First-principles data

Compound, Symmetry, Case, Theory, Result
CsYTeSe, R3m, on the lattice of CsAcTeSe, HSEsol, computed band gap E_g 2.58 eV
ordered Mg0.25Hg0.75O, I4/mmm, -, MACE-MPA-0 (machine-learned potential), single-crystal elastic constant C44 36.39 GPa; polycrystalline Poisson's ratio ν (Hill average) 0.393; longitudinal acoustic velocity (polycrystalline average) 3.653 km s⁻¹; aggregate shear-wave velocity V_S 1.536 km s⁻¹; θ_D from elastic constants 213.2 K